Calculated properties

Crystal, System, Method, Remark, per-cell infrared absorption intensity for light polarized normal to the surface [km/mol]
α-cristobalite SiO2(101) with 4.9 single silanols per nm², "band of the bend of OH bonded to Si (mixed with the Si-O stretch of OH bonded to Si; motion of the slab's own bonds; one mode per cell) at the reacting site before the step O-H* + RuCp2 → O-Ru(C5H5)* + CpH, 1.6 nm² cell", rev-vdW-DF2, not checked against measurements, 11